DFT results

## wurtzite AlN doped with La (25% of all cation sites), with the dopants filling adjacent c-planes in sequence, fully relaxed Al36La12N48 supercell
r²SCAN+rVV10 results
remark: the cell is held, and may deform if free
effective polar phonon frequency perpendicular to c: 479 1/cm
ω_eff,∥ of the polar phonons (∥ c): 472 1/cm

## In-Ga-Zn oxide (amorphous, 4:2:3 metal atomic ratio), O atom (bonded to 3 In and 1 Zn; 3.98 Å from the defect) at interstitial H (charge -1; as a hydroxyl; nearest metals Zn at 2.6 Å, In at 2.6 Å, In at 2.7 Å, Ga at 2.8 Å and Ga at 3.1 Å)
HSE06 on r²SCAN geometries results
remark: such values missed their lab check; a learned potential made the glass; it may ionize in a larger cell; metals trap two of the electrons, and in HSE06 such forms are almost never as stable as charge +1
¹⁷O quadrupole coupling constant (C_Q): -1.87 MHz

## cubic indium oxide, oxygen-site nitrogen (N_O), charge 0, spin 1/2, about C1 symmetry, nucleus: In with 5 O at 2.17 to 2.21 Å and 1 N at 2.19 Å, 2.19 Å from the atom with the most spin
HSE06 results
NQCC of ¹¹⁵In: 178 MHz
electric field gradient asymmetry parameter: 0.87
local spin population from Voronoi analysis: -0.003 electrons
Ns↑ − Ns↓ in the atom's PAW sphere: -0.006 electrons
local p-channel spin population (PAW-sphere projection): -0.004 electrons
d-projected spin magnetization within the atom's PAW sphere: 0.002 electrons

## gaseous Fe(PF3)⁺, quartet, cation of: (trifluorophosphine)iron
ωB97X-D3(BJ) results
Hirshfeld charge on Fe: 0.67 e
q_Hirshfeld(PF3): 0.33 e
spin population (Hirshfeld) of the iron atom: 3.01
Hirshfeld spin population on the trifluorophosphine ligand: -0.01

## wurtzite AlN with Mg on 12.5% of the cation sites and compensating vacancies on 4.17% of the N sites, stress-free, one quasi-random Al42Mg6N46 cell
r²SCAN+rVV10 results
remark: not checked against measurements
a lattice parameter: 3.147 Å
c: 5.002 Å

## slab model of the tetragonal ZrO2 (001) surface (P42/nmc, free-standing, 2 cation layers), each surface loses 2 O per 26 Å² cell and gains 2 F per O lost, hkl referred to a 3.6 × 3.6 × 5.2 Å cell
one-shot HSE06 on r²SCAN+rVV10 orbitals and geometries results
remark: not checked against measurements; the film left that phase as it relaxed, and what it became depends on the search
surface excess energy per unit area, averaged over the top and bottom surfaces and referenced to the crystal and free HF and H2O at 0 K: -1.322 J/m^2
energy with respect to the bulk monoclinic (P21/c) phase and isolated HF and H2O molecules at 0 K: -969.8 meV per cation
E_sub per substitution of 2 F for one O on the pristine slab, using HF and producing H2O (negative when energetically favoured): -2.003 eV

## gaseous SbI3
PBE0-D3(BJ) results
Sb-I bond length (central atom to ligand): 2.716 Å
q(Sb) of the central atom, IAO: 0.58 e
QTAIM atomic charge q(Sb) at the central atom: 0.99 e

## pair of neutral S and Bi atoms in vacuum, zero of energy at infinitely separated atoms, lowest electronic state obtained
scalar-relativistic ωB97M-V results
remark: not checked against measurements; lacks spin-orbit coupling, which matters here
interatomic potential energy U(r) at r = 1.6 Å: 11.41 eV
interatomic potential energy U(r) at r = 1.8 Å: 2.031 eV
interatomic potential energy U(r) at r = 2 Å: -1.885 eV
interatomic potential energy U(r) at r = 2.2 Å: -3.093 eV

## AuCd-type MoPt, single-crystalline, specularity parameter p = 0, average over crystal orientations
RPBE + a Boltzmann size-effect model results
remark: not checked against measurements; its bulk resistivity comes from a calculation that missed its lab check
ρ(295 K) of a square wire, w = h = 5 nm: 51.3 micro-ohm cm
ρ(295 K) of a square wire, w = h = 10 nm: 38.6 micro-ohm cm
ρ(295 K) of a square wire, w = h = 20 nm: 32.3 micro-ohm cm
ρ(295 K) of a square wire, w = h = 50 nm: 28.8 micro-ohm cm

## pair of neutral Mg and Br atoms in vacuum, lowest-energy electronic state found
scalar-relativistic r²SCAN results
gap from the lowest to the next electron configuration found with the atoms 0.25 Å apart: 0.96 eV
gap from the lowest to the next electron configuration found with the atoms 0.3 Å apart: 0.05 eV
gap from the lowest to the next electron configuration found with the atoms 0.7 Å apart: 0.60 eV

## α-cristobalite SiO2(101) with 4.9 single silanols per nm², Cl atom (bonded to Al; accepting an H bond from O; one of 2 alike) of intact adsorbed AlCl3, coverage 0.61 per nm²
PBEsol ΔSCF on r²SCAN+rVV10 geometries results
remark: not checked against measurements
Cl 2p3/2 BE shift (reference: Cl attached to Al in AlCl3 vapor): -1.42 eV

## amorphous HfO2 with 6.7 F per nm², reaction Hf* + 4 F* + 4 Hhfac(g) → Hf vacancy + Hf(hfac)4(g) + 4 HF(g) at a top Hf atom (originally bonded to 5 F and 1 O), 1.19 nm² cell
RPBE//r²SCAN+rVV10 results
remark: r2SCAN+rVV10 missed its lab check on which materials etch; one patch of a glass that a learned potential made; the surface is metastable, as it has a lower form
overall energy of reaction per atom etched: 2.83 eV

## the reaction SiH3SiHSiH3* → SiH3SiH* + SiH3* on Si/Ti-terminated C54-TiSi2(131) (axes a < b < c)
optB88-vdW//rev-vdW-DF2 results
remark: the same calculation in rev-vdW-DF2 missed its lab check; the saddle has no imaginary mode on a rigid slab; the barrier may be too low, as DFT didn't follow the whole path
activation energy from the adsorbed reactant: 0.06 eV

## substitutional nitrogen impurity (N_O) in amorphous In-Ga-Zn-O of composition In:Ga:Zn = 3:1:2
HSE06 results
remark: a learned potential made the glass; not checked against measurements, and a related check on crystals missed; a single hole may be bound too weakly
site-to-site variation (standard deviation) of the +1/0 defect level: 0.50 eV
site-to-site variation (standard deviation) of the 0/-1 defect level: 0.52 eV
site-to-site spread (1σ) in the (+1/0) defect level position above Ev: 0.49 eV
site-to-site spread (1σ) in the (0/-1) defect level position above Ev: 0.56 eV

## InGaZnO4 quenched into the amorphous state at 3 K ps⁻¹, Ga atom (bonded to 4 O; 3.36 Å from the defect) at an O vacancy (charge +2; the missing O was bonded to 1 In, 1 Ga and 2 Zn; nearest metals Zn at 2.1 Å, Zn at 2.2 Å, Ga at 2.2 Å, In at 2.3 Å and Ga at 2.9 Å)
r²SCAN results
remark: such values missed their lab check; a learned potential made the glass
⁷¹Ga quadrupole coupling C_Q (eQV_zz/h): -21.4 MHz
quadrupolar asymmetry parameter ηQ: 0.20

## In-Ga-Zn oxide (amorphous, 10:1:1 metal atomic ratio), In atom (bonded to 6 O; 3.15 Å from the defect) at interstitial H (charge -1; as H on metal; nearest metals In at 1.9 Å, In at 2.2 Å, In at 2.6 Å, In at 3.2 Å and In at 3.3 Å)
HSE06 on r²SCAN geometries results
remark: such values missed their lab check, which had only other elements; a learned potential made the glass; usually not the lowest form at this charge
¹¹⁵In nuclear quadrupole coupling constant (C_Q): 107 MHz

## amorphous Ga2O3, O atom (bonded to 3 Ga; 3.10 Å from the defect) at interstitial H (charge +1; as a hydroxyl; nearest metals Ga at 2.4 Å, Ga at 2.5 Å, Ga at 2.6 Å, Ga at 2.7 Å and Ga at 3.2 Å)
HSE06 on r²SCAN geometries results
remark: such values missed their lab check; a learned potential made the glass
¹⁷O quadrupole coupling constant (C_Q): 5.54 MHz

## the Si adatom on Si/Zr-terminated CuAl2-type Zr2Si(101), ideal cut, lowest-energy termination
PBEsol results
remark: not checked against measurements; this ideal face wouldn't be stable in equilibrium
300 °C effective formation energy referred to the bulk crystal at stoichiometry: -0.78 eV

## AlN in the flat-layer P6_3/mmc-type hexagonal structure (planarity imposed), 8.33% of cation sites occupied by Lu, εxx = εyy = +1% referred to the wurtzite phase's (0001) plane, one SQS realization, Al44Lu4N48
r²SCAN+rVV10 results
volume per cation: 19.46 Å³
c/a: 1.387
σ∥ (mean in-plane stress, tensile positive): -24.9 GPa

## amorphous oxide of In and Ga in the atomic ratio 1:1, In atom (with a share of the trapped electrons; neighbours O at 2.06, 2.12, 2.12 and 2.42 Å; nearest metal In at 3.03 Å; 1.76 Å from the defect) at an O vacancy (charge 0; the missing O was bonded to 3 In; nearest metals In at 1.8 Å, In at 2.0 Å, In at 2.0 Å, Ga at 3.2 Å and In at 3.6 Å)
LAK ΔSCF on r²SCAN geometries results
remark: not checked against measurements; a learned potential made the glass
In 3d core-level shift (CLS) from the mean In binding energy in the pristine film: -0.32 eV

## wurtzite Al0.75Sc0.25N alloyed with Zn and Hf at 8.33% and 8.33% of the cation sites, respectively, fully relaxed Al28Sc12Hf4Zn4N48 supercell, one special quasi-random structure
r²SCAN results
remark: the same calculation in HSE06 missed its lab check
calculated energy band gap (counting any defect levels): 2.53 eV

## the gas-phase reaction Si(CH3)3(OCH3) + cyclo[OSiH2OSiH2OSiH2OSiH2] → Si(CH3)3(OSiH2OSiH2OSiH2OSiH2OCH3), second reactant: a molecular model of a siloxane ring of four Si; surface modeled: silica
r²SCAN-D4//ωB97X-D3(BJ) results
remark: not checked against measurements
Δ‡H at 298 K (singlet PES, referenced to separated reactants): 100.4 kJ mol⁻¹

## reactant complex for gas-phase abstraction from RhCl3 by SiCl3 to give RhCl2 and SiCl4, total electron spin 1/2
ωB97X-D3(BJ) results
Rh–Cl separation for the bond that undergoes scission in the reaction: 2.16 Å
Rh-Cl Mayer bond order (bond broken by the reaction): 1.14
d(Si–Cl) for the bond formed by the reaction: 3.11 Å
Mayer bond order of the Si–Cl bond formed in the reaction: 0.00

## gas-phase reaction [InMe2Et]2 → 2 InMe2Et
PBE0-D3(BJ) results
dissociation enthalpy at 298 K: 39.5 kJ mol⁻¹
reaction entropy ΔSr (298 K, 1 bar): 231 J/(mol K)

## trinickel aluminide (Ni3Al) (space group Pm-3m), O bound to the Al vacancy, O neighboring 4 Ni and 1 Al, vacancy creation included, reference states: O2(g) for added O, elemental aluminum for removed Al
RPBE on rescaled r²SCAN geometries results
remark: not checked against measurements; run without spin, though r2SCAN would give the crystal moments
dissolution energy neglecting zero-point vibrations: 2.51 eV
energy of solution corrected for zero-point vibrations using r2SCAN frequencies: 2.54 eV

## clean TiN(100), reaction SiMe3Cl → SiMe3* + Cl* (SiMe3Cl = chlorotrimethylsilane), in-plane cell area 1.16 nm², pressure of the gas 10 Pa
transition-state theory on r²SCAN+rVV10 results
remark: this method missed its lab check on sticking probabilities; its electronic state is in doubt; the product can fall back, so it assumes a further step that takes 1 s
log₁₀ of the net reaction rate per surface site (s⁻¹) at 150 °C, side reactions ignored: -2.3
log₁₀ of the net reaction rate per surface site (s⁻¹) at 250 °C, side reactions ignored: -3.3
log₁₀ of the net reaction rate per surface site (s⁻¹) at 350 °C, side reactions ignored: -4.7
log₁₀ of the net reaction rate per surface site (s⁻¹) at 450 °C, side reactions ignored: -5.7

## B at the W Σ3 (112) symmetric tilt GB with [1-10] tilt axis (bcc), lowest-energy site, one solute atom per 0.74 nm²
r²SCAN results
nearest W neighbour distance from the B solute: 2.08 Å
net Bader charge of the B solute: -1.30 e
B solute Voronoi volume: 9.8 Å³

## As in place of one Si atom 1.6 Å below the Ni/Si-terminated NiSi(010) surface, axes b < a < c
RPBE on rescaled rev-vdW-DF2 geometries results
remark: the same calculation in rev-vdW-DF2 missed its lab check on pure metals; metastable, as a structure with a displaced host atom lies lower
formation energy of substitutional As at the Si site relative to AsH3(g) − 3/2 H2(g) and Si(s): 0.35 eV
ΔE_seg (this site minus the equivalent site at 5.0 Å depth): -0.01 eV

## reaction TiBr* + H* → Ti* + HBr* on Si-terminated TiSi(210) (axes b < c < a)
optB88-vdW//rev-vdW-DF2 results
remark: the same calculation in rev-vdW-DF2 missed its lab check; no saddle, and the path may rise further
Ea along the proposed path (from separately adsorbed reactants): 2.47 eV

## In-Ga-Zn oxide (amorphous, 4:1:1 metal atomic ratio), O atom (bonded to 3 In and 1 Ga at 2.03 to 2.39 Å), pristine, quenched model 4
r²SCAN with semicore states results
remark: such values missed their lab check; a learned potential made the glass
¹⁷O quadrupole coupling constant (C_Q): 1.51 MHz

## gas-phase dissociative electron attachment e⁻ + CH2NMe2 → NMe2⁻ + CH2, parent molecule: dimethylaminomethyl radical
CCSD(T)//ωB97X-D3(BJ) results
remark: not checked against measurements
thermodynamic threshold (T = 0 K): 3.57 eV

## reaction Al(Me-amd)(CH3)2* → Al(CH3)2* + Me-amd* on Al-terminated θ-CuAl2(001), Me-amd: N,N'-dimethylacetamidinate
optB88-vdW//rev-vdW-DF2 results
remark: the same calculation in rev-vdW-DF2 missed its lab check
activation energy from the adsorbed reactant: 0.57 eV
transition-state energy referenced to the vapour-phase reactant: -1.35 eV